Calculated properties

- TiPdIn [P-62m]: HSE06 hybrid DFT elastic constant C<sub>33</sub> 164.5 GPa, elastic constant C<sub>44</sub> 49.68 GPa, Poisson's ratio (Voigt–Reuss–Hill average) 0.333, longitudinal acoustic velocity (polycrystalline average) 4.844 km s⁻¹, aggregate shear-wave velocity V<sub>S</sub> 2.426 km s⁻¹, θ<sub>D</sub> from elastic constants 313.6 K
- Cr<sub>4</sub>GeC<sub>2</sub>As [P-6m2], nitrogen-on-carbon substitution (N<sub>C</sub>), substituted fraction x = 1/8: DFT (PBEsol) (remark: doubtful: the cells may be in different spin or electronic states, so their differences needn't come from the stated change) DOS near E<sub>F</sub> (about ±0.4 eV) 0.937 states/eV per atom, electron spin polarization in an energy window around E<sub>F</sub> -0.34 %, net spin magnetization integrated over the cell 0.102 Bohr magnetons, largest atomic spin magnetic moment 0.598 Bohr magnetons
- InGa<sub>7</sub>AsP<sub>7</sub> [Pmm2], near configuration: r²SCAN+D3(BJ)-ATM+SOC (remark: doubtful: it includes the strain energy of another functional's geometry) pair interaction energy E<sub>int</sub> (negative values indicate attraction) -0.001 eV
- NbRu<sub>2</sub>RhAl<sub>2</sub> [P4mm]: DFT-LDA DOS near E<sub>F</sub> (about ±0.2 eV) 0.496 states/eV per atom
- Co2PtNiAl4 [R-3m], neutral Co-on-Ni antisite, 32-atom cell, from the pure elements: PET-OMat-S (machine-learned potential) formation enthalpy 0.00 eV
- SnPtS<sub>2</sub>Te<sub>2</sub> [Pm], neutral native tellurium interstitial (Te<sub>i</sub>), relative to the pure elements, supercell of 24 atoms: optB86b-vdW (remark: doubtful: it includes the strain energy of another functional's geometry) formation enthalpy 1.83 eV
- Fe<sub>3</sub>CoP<sub>4</sub> [Pm]: MGGAC DOS near E<sub>F</sub> (about ±0.4 eV) 0.312 states/eV per atom, electron spin polarization in an energy window around E<sub>F</sub> -14.65 %, largest atomic spin magnetic moment 0.753 Bohr magnetons
- NiCu<sub>2</sub>Al [I-4m2], neutral aluminum antisite on the nickel site (Al<sub>Ni</sub>), 32-atom simulation cell: HSE12s DOS near E<sub>F</sub> (about ±0.4 eV) 0.273 states/eV per atom
- CeNiZn [P-62m], neutral nickel antisite on the cerium site (Ni<sub>Ce</sub>), relative to the pure elements, supercell of 27 atoms: HSE06 hybrid DFT (remark: doubtful: it includes the strain energy of another functional's geometry) formation enthalpy 2.70 eV
- Ti<sub>2</sub>CuAl<sub>3</sub> [P6<sub>3</sub>/mmc]: r2SCAN meta-GGA (remark: doubtful) cell volume per atom 15.1 Å3/atom
- (001)-oriented HfNbAg surface [P4/nmm], 9.6 Å slab: DFT (PBEsol) DOS near E<sub>F</sub> (about ±0.2 eV) 1.385 states/eV per atom
- TiNbSi<sub>4</sub> [C2/m]: PET-OMAD-S (machine-learned potential) formation energy from the elements -0.61 eV/atom